r2SCAN gives Sn2Ag2Ba [I4/mmm, No. 139] a minimum silver–tin bond distance d_min of 2.82 Å and a minimum barium–tin bond distance d_min of 3.72 Å.
r2SCAN predicts that Ga9Fe4La11 [Cmmm, No. 65] has a minimum iron–gallium bond distance d_min of 2.74 Å, a minimum lanthanum–iron bond distance d_min of 2.85 Å and a minimum lanthanum–gallium bond distance d_min of 3.20 Å.
r2SCAN gives Ir6Sc3Si5 [Pmmn, No. 59] a minimum iridium–silicon bond distance d_min of 2.36 Å, a minimum scandium–iridium bond distance d_min of 2.69 Å and a minimum scandium–silicon bond distance d_min of 2.82 Å.
r2SCAN+rVV10 gives ScTlI4 [C2/m, No. 12] a minimum scandium–iodine bond distance d_min of 2.85 Å and a minimum thallium–iodine bond distance d_min of 3.43 Å.
r2SCAN+rVV10 gives ZnTl2Br3Cl [P21/m, No. 11] a minimum zinc–chlorine bond distance d_min of 2.26 Å, a minimum zinc–bromine bond distance d_min of 2.38 Å, a minimum thallium–bromine bond distance d_min of 3.22 Å and a minimum thallium–chlorine bond distance d_min of 3.25 Å.
r2SCAN+rVV10 predicts that Bi2Ag3Sr [C2/m, No. 12] has a nearest-neighbour spacing d(Ag–Ag) of 2.78 Å, a minimum silver–bismuth bond distance d_min of 2.84 Å and a minimum strontium–bismuth bond distance d_min of 3.42 Å.
r2SCAN predicts that Chevrel phase Mo6LuS8 has a minimum molybdenum–sulfur bond distance d_min of 2.41 Å and a minimum lutetium–sulfur bond distance d_min of 2.64 Å.
r2SCAN gives Mg6PbO8 [Fm-3m, No. 225] a minimum lead–oxygen bond distance d_min of 2.13 Å and a minimum magnesium–oxygen bond distance d_min of 2.15 Å.